First-principles data

Q: What does r2SCAN meta-GGA give for IrCeGe (100) (No. 62)?
A: The workfunction is 2.26 eV.

Task: estimate the r2SCAN meta-GGA result for the (211) surface of CsCl-type LuCd (Pm-3m).
Answer: workfunction 3.50 eV

Q: What does r2SCAN meta-GGA give for Y6C2N (10-1) (No. 12)?
A: The workfunction is 3.51 eV.

Q: What does r2SCAN meta-GGA give for the (110) surface of MgPdSn (F-43m)?
A: The workfunction is 4.17 eV.

Q: What does r2SCAN meta-GGA give for RuNbP (210) (No. 62)?
A: The workfunction is 4.40 eV.

Task: estimate the r²SCAN+rVV10 result for Sn2LiSe3 (010) (No. 71).
Answer: workfunction 4.44 eV

Q: What does r2SCAN meta-GGA give for PtNi2Si4 (31-2) (No. 12) (NM calculation)?
A: The workfunction is 4.78 eV.

Q: What does r2SCAN meta-GGA give for PdTb6Se5 (10-1) (No. 12)?
A: The workfunction is 2.89 eV.

Task: estimate the r2SCAN meta-GGA result for Tl5Ho4 (10-11) (No. 193).
Answer: workfunction 3.58 eV

Task: estimate the r²SCAN+rVV10 result for HgCe3O (111) (No. 221).
Answer: workfunction 3.30 eV

Task: estimate the r²SCAN+rVV10 result for zirconium monosulfide (10-11) (No. 194).
Answer: workfunction 3.62 eV

Q: What does r2SCAN meta-GGA give for CuRh3Ti2 (10-12) (No. 164)?
A: The workfunction is 4.11 eV.